crystal & symmetry & system & theory & remark & result \\
\hline
MeCHO adsorbed on amorphous SiO2 with 4.1 Si-CH3 per nm² & - & associative (non-dissociative) adsorption at 0.69 nm⁻² & RPBE-D3//r2SCAN+rVV10 & not checked against measurements; one small patch, and a learned potential made the glass; at best metastable, as a reacted form is lower in r2SCAN+rVV10 & E$_{ads}$ (negative for stable adsorption) -0.48 eV \\
diamond-cubic Ge & #227 & point defect H$_{\mathrm{i}}$, net magnetization 1 μB (q = 0), 0 μB (q = -1), metastable geometry for q = 0 & HSE06 + one-dimensional multiphonon theory & one charge is never the lowest (negative U); from an extrapolated curve; other routes probably dominate; such values missed their lab check badly, and real capture can be far faster & direct MPE electron capture cross section at 300 K (initial charge 0) 2e-23 cm²; direct MPE electron capture cross section at 450 K (initial charge 0) 4.8e-21 cm²; nonradiative electron capture coefficient at 300 K, direct multiphonon emission, for a center initially in charge state 0 5.1e-16 cm³/s; E$_{a}$ of the electron capture cross section around 300 K, defect initially in charge state 0 0.38 eV \\
CaGe & #63 & with b the longest axis and c the shortest & PBEsol + Boltzmann transport with electron-phonon scattering & the same calculation in r2SCAN missed its lab check & ρ$_{ph}$ along the a axis at 295 K 32.6 micro-ohm cm; ρ$_{ph}$ along the b axis at 295 K 59.8 micro-ohm cm; electrical resistivity due to phonon scattering at 295 K, current along c 21.7 micro-ohm cm; 295 K lattice-scattering resistivity ρ$_{ph}$ (harmonic mean over the three principal axes) 32.1 micro-ohm cm; λ$_{mfp}$ at 295 K, from ρλ/ρ$_{e}$-ph 7.47 nm \\
isolated Ag⁰–Ba⁰ atom pair & - & lowest state found, classical two-body scattering using the repulsive portion of V(R), COM collision energy & scalar-relativistic PBE0 & not checked against measurements & transport cross section at 100 eV 5.41 Å²; transport cross section at 300 eV 3.55 Å²; transport cross section at 1000 eV 2.05 Å²; transport cross section at 3000 eV 1.11 Å² \\